| formula | system | theory | remark | result |
|---|---|---|---|---|
| splitting of surface-bound CH3N into surface-bound CH2N and one hydrogen adatom on the nickel/silicon-terminated (010) face of NiSi (b the shortest axis, c the longest) | - | harmonic transition-state theory on optB88-vdW//rev-vdW-DF2 | the same calculation in rev-vdW-DF2 missed its lab check on barriers; the barrier may be too low, as DFT didn't follow the whole path | log10 of the forward rate constant in s⁻¹ (200 °C) 0.3; log10 of the forward rate constant in s⁻¹ (300 °C) 2.4; log10 of the forward rate constant in s⁻¹ (400 °C) 4.0; log10 of the backward rate constant in s⁻¹ (300 °C, per site at unit coverages) 6.4 |
| elementary step MoO2Cl2* → MoOCl2* + O* on Cl-covered Mo(321) with 7.2 preadsorbed Cl atoms per nm² | 1.11 nm² cell | harmonic transition-state theory on r2SCAN+rVV10//rev-vdW-DF2 | the same calculation in rev-vdW-DF2 missed its lab check on clean surfaces' barriers; the layer rearranges into a higher form than its reference, and a lower one may exist; may be too fast, as any rise to the separated fragments isn't counted | log10 of the forward rate constant in s⁻¹ (200 °C) 7.9; log10 of the forward rate constant in s⁻¹ (300 °C) 8.8; log10 of the forward rate constant in s⁻¹ (400 °C) 9.4; log10 of the reaction probability per collision from the gas (300 °C, if the layer doesn't block it) 0.0 |